DFT results

Crystal  System  Method  Remark  Saturation coverage, until sites run out or further molecules gain over 0.6 eV less than the first [molecules per nm²]
amorphous SiO2 with 4.1 OH/nm²  inhibitor layer of HCOOH (bound by HCOOH + OH* → CHO2* + H2O), 1.45 nm² periodic slab model  optB88-vdW//r2SCAN+rVV10  r2SCAN+rVV10 missed its lab check on layers' densities and losses; one patch of a glass that a learned potential made; the full layer is unfavourable at 200 °C and 100 Pa; the slab has a lower form  4.1